DFT results

SiGe5Sb8 (Pm) was studied in DFT (PBEsol), where its D_calc equals 5.005 g/cc, its average nearest-neighbor distance ⟨d_NN⟩ equals 2.683 angstrom, its a equals 10.86 angstrom, its lattice parameter b equals 4.331 angstrom, its cell parameter along the c axis equals 11.04 angstrom and its β (conventional cell) equals 119.3 °.